First-principles data

Q: What does r2SCAN+rVV10 give for tetragonal (P42/nmc) HfO2 with Sn on 37.5% of the cation sites (stress-free, one quasi-random Hf20Sn12O64 cell) (remark: the tetragonal cell is distorted, and is tetragonal only on average)?
A: The mean Born effective charge of Sn is 4.38 e, the mean Born effective charge of Hf is 5.17 e and the mean Born effective charge of O is -2.44 e.

Q: What does r2SCAN+rVV10 give for t-ZrO₂ (space group P42/nmc) with 6.25% Sn on cation sites and 3.12% uncompensated V_O per O site (fully relaxed, single Zr₃₀Sn₂O₆₂ SQS)?
A: The mean Born effective charge of Sn is 3.22 e, the mean Born effective charge of Zr is 5.46 e and the mean Born effective charge of O is -2.74 e.